Calculated properties

Crystal & Symmetry & Case & Functional & Remark & Result \\
\hline
YIn₇P₈ & P4/mmm, no. 123 & two solute atoms far from each other & r2SCAN meta-GGA & - & density of states within about 0.4 eV of the Fermi level 0.435 states/eV per atom \\
ScZrBi & I4/mmm, no. 139 & Hf replacing Zr (Hf_{Zr}), 1 out of 10 & optB88-vdW & - & density of states within about 0.4 eV of the Fermi level 0.970 states/eV per atom \\
Mn12Ge2SnSi & Fm-3 & - & HISS & - & net moment 3.05 μB/atom \\
Ca₄Mg₃ & R3̄, no. 148 & neutral Ca monovacancy (V_{Ca}) (next to 2 Ca and 6 Mg), Ca-rich case, periodic cell with 28 atoms & HSE06 hybrid DFT & doubtful: it includes the strain energy of another functional's geometry & defect formation energy 0.69 eV \\
Hf₂Ni₂AlSb & I4̄2d, no. 122 & - & r²SCAN+rVV10 & doubtful & mean electron mass 0.56 m_e \\
Sc4B7C & Pmm2 & middle pair & SCAN & - & density of states within about 0.4 eV of the Fermi level 0.260 states/eV per atom \\
V₂Ru & P3̄m1, no. 164 & - & MACE-MPA-0 (machine-learned potential) & - & lowest optical phonon at the zone centre (negative if imaginary) 173.5 cm⁻¹ \\
CuIn₂Bi₂ & C2/c, no. 15 & neutral In self-interstitial (Inᵢ), 30-atom host supercell, chemical potentials taken from the elemental phases & DFT (PBEsol) & doubtful & defect formation energy 1.21 eV \\
rocksaline MgMoN₂ & - & vanadium replacing Mg, 1 out of 8 & HSE06 hybrid DFT & - & substitution energy 0.40 eV \\
MgCd2Sn3O6 & P1 & Ga substituting for Cd (site 1 of 2), 1 in 4 & PET-OMat-S+D3(BJ) (machine-learned potential) & - & substitution energy -0.56 eV \\
Ca₂Sc₂Sb₂P & I4/mmm, no. 139 & (100) surface, 12.1 Å thick film & DFT (PBEsol) & - & surface energy 0.68 J/m2 \\
CsCdAs & - & film with its surfaces parallel to the (100) planes, film thickness ~9 Å, plane indexed on the ordered lattice, P replacing the outermost As atoms & DFT-LDA & - & computed band gap 0.41 eV \\
MgHg₂Te₃ & Cc, no. 9 & Sb replacing Te (Sb_{Te}) (site 1 of 3), 1 out of 18 & DFT (PBEsol) & - & substitution energy 1.27 eV \\
ordered Cd₀.₅Zn₀.₅S & Cm, no. 8 & (010) surface, 3.9 Å thick film & DFT (PBEsol) & - & computed band gap 2.36 eV \\
LaPdNiSb₂ & P4/nmm, no. 129 & (100) surface, 4.6 Å thick film & HSE06 hybrid DFT & doubtful: it includes the strain energy of another functional's geometry & surface energy 0.81 J/m2 \\
Y₂ScZn & P4mm, no. 99 & (110) surface, 9.7 Å thick film & DFT (PBEsol) & - & surface energy 1.11 J/m2 \\
YPtAu₂ & I4̄m2, no. 119 & neutral Pt monovacancy (V_{Pt}), supercell of 36 atoms & SOGGA & - & density of states within about 0.4 eV of the Fermi level 0.359 states/eV per atom \\
Ba₂CuWO₆ & I4/mmm, no. 139 & - & HSE06 hybrid DFT & doubtful: a hybrid seldom loses a moment, so this one has probably kept a false state from its start & computed widest gap near the Fermi level 2.038 eV; computed gap between filled and empty levels 0.000 eV; largest spin moment on one atom 0.000 μB \\
WNi₂Cu & P4/mmm, no. 123 & (110) surface, 5.6 Å thick film & SevenNet-l3i5 (machine-learned potential) & - & surface energy 2.35 J/m2 \\
Pb₃Sn₂HgSe₆ & P1̄, no. 2 & Au replacing Pb (Au_{Pb}) (site 2 of 2), 1 out of 9 & HSE06 hybrid DFT & doubtful: it includes the strain energy of another functional's geometry & substitution energy 1.49 eV \\
Ba₂IrNiZn₆ & R3̄m, no. 166 & (112̄0) surface, 13.2 Å thick film & r²SCAN+rVV10 & doubtful: it includes the strain energy of another functional's geometry & surface energy 1.15 J/m2 \\
CsMnInCl₆ & P312, no. 149 & - & HSE06 hybrid DFT & - & net moment 0.56 μB/atom \\
RhPt₂Al₄ & R3̄m, no. 166 & - & optB88-vdW & doubtful: it includes the strain energy of another functional's geometry & energy of formation -1.03 eV/atom \\
YAuSi & P6₃/mmc, no. 194 & neutral Au on the Si site (Au_{Si}), 24-atom host supercell, chemical potentials taken from the elemental phases & HSE06 hybrid DFT & doubtful: it includes the strain energy of another functional's geometry & defect formation energy 0.96 eV \\